the study of doping limits (r²SCAN, against HSE06's band edges) gives CdCN2 (R-3m) a n-type doping limit below the conduction-band bottom of 1.03 eV and a p-type doping limit above the valence-band top of 0.53 eV.

the study of doping limits (r²SCAN+rVV10, against HSE06's band edges) predicts that HgAg4Ge2S7 (Cc, no. 9) has a n-type doping limit below the conduction-band bottom of 0.533 eV and a p-type doping limit above the valence-band top of 0.54 eV.

the study of doping limits (r²SCAN, against HSE06's band edges) gives Zr7GeO16 (P1) a n-type doping limit below the conduction-band bottom of 1.11 eV and a p-type doping limit above the valence-band top of 1.37 eV.

the study of doping limits (r²SCAN+rVV10, against HSE06's band edges) predicts that ZrCs2Cl6 (Fm-3m, no. 225) has a n-type doping limit below the conduction-band bottom of -0.752 eV.

the study of doping limits (r²SCAN+rVV10, against HSE06's band edges) gives stannite CdCu2SiTe4 a n-type doping limit below the conduction-band bottom of 0.773 eV and a p-type doping limit above the valence-band top of -0.08 eV.

the study of doping limits (r²SCAN+rVV10, against HSE06's band edges) gives C6H4SBr2 (P2_1/c, no. 14) a n-type doping limit below the conduction-band bottom of 2.21 eV.

the study of doping limits (r²SCAN+rVV10, against HSE06's band edges) gives ordered Cd0.75Zn0.25S (P-43m, no. 215) a n-type doping limit below the conduction-band bottom of -0.62 eV and a p-type doping limit above the valence-band top of -0.01 eV.

the study of doping limits (r²SCAN+rVV10, against HSE06's band edges) gives ordered Mg0.4Cd0.6Se (I-4m2, no. 119) a n-type doping limit below the conduction-band bottom of -0.57 eV, a p-type doping limit above the valence-band top of 0.10 eV and a lower doping limit of -0.57 eV.

the study of doping limits (r²SCAN, against HSE06's band edges) gives ordered Hf0.5Ti0.5O2 (P2_12_12, no. 18) a n-type doping limit below the conduction-band bottom of -0.28 eV and a p-type doping limit above the valence-band top of 1.82 eV.

the study of doping limits (r²SCAN+rVV10, against HSE06's band edges) gives AgCuInGaTe4 (I-4) a n-type doping limit below the conduction-band bottom of 0.52 eV, a p-type doping limit above the valence-band top of -0.24 eV and a lower doping limit of -0.24 eV.

the study of doping limits (r²SCAN+rVV10, against HSE06's band edges) gives CdSr2As2 (Cmc2_1, no. 36) a n-type doping limit below the conduction-band bottom of -0.26 eV, a p-type doping limit above the valence-band top of -0.09 eV and a lower doping limit of -0.26 eV.

the study of doping limits (r²SCAN+rVV10, against HSE06's band edges) gives Sc6CoTbI12 (R-3, no. 148) a n-type doping limit below the conduction-band bottom of -0.261 eV.

the study of doping limits (r²SCAN+rVV10, against HSE06's band edges) predicts that NaBC (P6_3/mmc, no. 194) has a n-type doping limit below the conduction-band bottom of 0.81 eV and a p-type doping limit above the valence-band top of -0.25 eV.

the study of doping limits (r²SCAN, against HSE06's band edges) predicts that Mg2VN3 (Cmc21) has a n-type doping limit below the conduction-band bottom of -0.38 eV, a p-type doping limit above the valence-band top of 1.02 eV and a higher doping limit of 1.02 eV.

the study of doping limits (r²SCAN, against HSE06's band edges) predicts that La2Sr2O5 (Cmce, no. 64) has a n-type doping limit below the conduction-band bottom of 0.72 eV, a p-type doping limit above the valence-band top of 1.43 eV and a lower doping limit of 0.72 eV.

the study of doping limits (r²SCAN, against HSE06's band edges) gives Ti3Ba4O10 (Fmm2, no. 42) a n-type doping limit below the conduction-band bottom of -0.71 eV, a p-type doping limit above the valence-band top of 1.13 eV and a lower doping limit of -0.71 eV.